Calculated properties

formula  symmetry  case  functional  remark  ¹⁸³W hyperfine tensor principal value of smallest magnitude [MHz]  ¹⁸³W hyperfine tensor principal value of intermediate magnitude [MHz]  largest-magnitude ¹⁸³W HFC principal component [MHz]
monoclinic HfO2  P2_1/c  scandium–tungsten complex (ScHf–WHf), charge 0, spin 1/2, about C1 symmetry, nucleus: W with 7 O at 1.90 to 2.22 Å, part of the defect and with the most spin  HSE  transition-metal guests' couplings missed their lab check; much of the isotropic part may be the PAW potential's error; the PAW potential made test molecules' isotropic parts too large; the orbital term is left out, and may be large; the isotropic part lacks core polarization; in a test radical the isotropic part was over 25% off the all-electron value  -103  -183  -233
diamond-cubic Ge  -  tungsten at a substitutional site (WGe), at the measured lattice, charge -1, spin 1/2, about D2d symmetry, nucleus: W with 4 Ge at 2.44 to 2.45 Å, part of the defect and with the most spin  HSE  transition-metal guests' couplings missed their lab check; much of the isotropic part may be the PAW potential's error; the PAW potential made test molecules' isotropic parts too large; the orbital term is left out, and may be large; the isotropic part lacks core polarization; in a test radical the isotropic part was over 25% off the all-electron value  -3.24  -58.4  -58.4
HfZrO4  Pc  nitrogen–tungsten complex (NO–WHf), polar orthorhombic phase, Hf and Zr in alternate (001) planes, charge -1, spin 1, on the O site with 2 Hf and 2 Zr at a mean 2.19 Å, about C1 symmetry, nucleus: W with 1 N at 2.05 Å and 6 O at 2.06 to 2.30 Å, part of the defect and with the most spin  HSE  transition-metal guests' couplings missed their lab check; much of the isotropic part may be the PAW potential's error; the PAW potential made test molecules' isotropic parts too large; the orbital term is left out, and may be large; the isotropic part lacks core polarization; in a test radical the isotropic part was over 25% off the all-electron value  -163  -184  -195